Computed values

According to DD-r²SCANH, high-temperature clinoenstatite (MgSiO3) (C2/c, #15) has a DD-r²SCANH E_g(min. direct) − E_g(fundamental) of 0.15 eV.
At the DD-r²SCANH level, monoclinic KHCO3 (P21/c, #14) shows a DD-r²SCANH E_g(min. direct) − E_g(fundamental) of 0.00 eV.
According to DD-r²SCANH with spin-orbit coupling, orthorhombic Cs2TlTaS4 (Aem2, #39) has a DD-r²SCANH E_g(min. direct) − E_g(fundamental) of 0.03 eV.
At the DD-r²SCANH with spin-orbit coupling level, BiO2 (C2/c) shows a DD-r²SCANH E_g(min. direct) − E_g(fundamental) of 0.08 eV.
According to DD-r²SCANH with spin-orbit coupling, orthorhombic CsZnPO4 (Pna21, #33) has a DD-r²SCANH E_g(min. direct) − E_g(fundamental) of 0.00 eV.
At the DD-r²SCANH with spin-orbit coupling level, monoclinic LiAuF4 (C2/m, #12) shows a DD-r²SCANH E_g(min. direct) − E_g(fundamental) of 0.11 eV.
According to DD-r²SCANH with spin-orbit coupling, cubic elpasolite Rb2NaLuF6 has a DD-r²SCANH E_g(min. direct) − E_g(fundamental) of 0.00 eV.
At the DD-r²SCANH with spin-orbit coupling level, monoclinic Na3AgBi2O6 (C2, #5) shows a DD-r²SCANH E_g(min. direct) − E_g(fundamental) of 0.16 eV.
According to DD-r²SCANH with spin-orbit coupling, monoclinic LiSbS2 (C2/c, #15) has a DD-r²SCANH E_g(min. direct) − E_g(fundamental) of 0.03 eV.
At the DD-r²SCANH with spin-orbit coupling level, Be4ReN5 (Cc) shows a DD-r²SCANH E_g(min. direct) − E_g(fundamental) of 0.12 eV.
At the DD-r²SCANH with spin-orbit coupling level, cubic SrSiF6 (Fm-3m, #225) shows a DD-r²SCANH E_g(min. direct) − E_g(fundamental) of 0.00 eV.
According to DD-r²SCANH with spin-orbit coupling, trigonal K2SnAs2S6 (P-3, #147) has a DD-r²SCANH E_g(min. direct) − E_g(fundamental) of 0.29 eV.